{"formula": "wurtzite boron nitride (11-20) surface", "case": "7.6 Å film", "xc": "PBEsol", "surface energy σ [J m⁻²]": 2.56}
{"formula": "nickeline (NiAs)", "sg": "P63/mmc", "case": "(11-20) surface, 5.4 Å film", "xc": "LDA", "remark": "doubtful: it includes the strain energy of another functional's geometry", "surface energy σ [J m⁻²]": 1.50}
{"formula": "HfZr2SnS8", "sg": "Cm", "case": "sheet, 2 layers", "xc": "r2SCAN+D3(BJ)", "ionization energy [eV]": 6.84}
{"formula": "TaRu2Al", "sg": "#123", "xc": "PET-OMAD-S (machine-learned potential)", "E_form [eV per atom]": -0.66}
{"formula": "zirconium titanate", "sg": "#13", "case": "vanadium on the Zr site, 1 in 6", "xc": "PBEsol", "cell parameter a [Å]": 5.457, "lattice constant b [Å]": 5.468, "c [Å]": 5.700, "avg. dopant–NN distance (6 neighbors) [Å]": 1.958, "relative change in mean atomic volume [%]": -1.910}
{"formula": "Pt3Li2", "sg": "#12", "xc": "PBEsol", "cell parameter a [Å]": 4.650, "lattice constant b [Å]": 2.690, "c [Å]": 11.16, "density [g/cm³]": 14.40, "average nearest-neighbour interatomic distance [Å]": 2.607, "avg. distance from Li to its 12 NNs [Å]": 2.660}
{"formula": "Sn3GeSe8", "sg": "P-3m1", "xc": "PBE+D3(BJ)", "cell parameter a [Å]": 7.562, "c [Å]": 5.969, "density [g/cm³]": 5.958, "average nearest-neighbour interatomic distance [Å]": 2.655, "average interlayer spacing [Å]": 5.969}
{"formula": "Zn2SSe", "sg": "#156", "case": "neutral S-site vacancy (VS) (site 3 of 3), 36-atom cell", "xc": "PBE", "calculated largest energy gap near the Fermi level [eV]": 1.394, "calculated energy gap between occupied and unoccupied states [eV]": 1.394}
{"formula": "disodium telluride", "sg": "#139", "xc": "PBE", "density [g/cm³]": 2.921, "average nearest-neighbour interatomic distance [Å]": 3.176, "avg. distance from Na to its 4 NNs [Å]": 3.176, "observed": "Na2Te (Fm-3m): density 2.9 g/cm³"}
{"formula": "IrCoCu2Al4", "sg": "#99", "xc": "PBE", "N(E) within ~0.4 eV of E_F [states/eV per atom]": 0.261, "near-E_F spin polarization [%]": 10.08, "largest on-site spin moment [Bohr magnetons]": 0.738}
{"formula": "PdSe2", "sg": "Pa-3", "case": "(100) surface, 6.2 Å film", "xc": "PBE", "N(E) within ~0.2 eV of E_F [states/eV per atom]": 0.245}
{"formula": "HfZr7N8", "sg": "C2/m", "xc": "PBEsol", "remark": "doubtful: it includes the strain energy of another functional's geometry", "E_form [eV per atom]": -1.97}